First-principles data

Within GGA-PBEsol, SnPbHgO2Cl2 (Cm) is found to have a formation energy of -1.0 eV/atom.
Zn2CdSe3 (I212121) was studied in optPBE-vdW, where its formation energy equals -0.5 eV/atom.
Within TPSS, Hf2ZrNbN4 (Pmmm) (remark: doubtful: it includes the strain energy of another functional's geometry) is found to have a formation energy of -1.7 eV/atom.
Within HSE, Rb6H4IBr (C2/m) is found to have a formation energy of -0.7 eV/atom.
Within r²SCAN, CaB2SnO6 (R-3c) is found to have a formation energy of -2.6 eV/atom.
In3AlP2Sb2 (P3m1) was studied in GGA-PBEsol, where its formation energy equals -0.1 eV/atom.
CaZnAg4 (F-43m) was studied in HSE (remark: doubtful: it includes the strain energy of another functional's geometry), where its formation energy equals -0.1 eV/atom.
Within OFR2, Rb2ZnSiTe4 (I-42m) is found to have a formation energy of -0.7 eV/atom.
Within r²SCAN, BaPt2B2C (I4/mmm) is found to have a formation energy of -0.5 eV/atom.
PdNiSn (P4/nmm) was studied in AM05, where its formation energy equals -0.4 eV/atom.
Ta5VCN5 (P3m1) was studied in SevenNet-0 (machine-learned potential), where its formation energy equals -0.8 eV/atom.
Within SCAN, CaRhSi (P4/nmm) is found to have a formation energy of -0.9 eV/atom.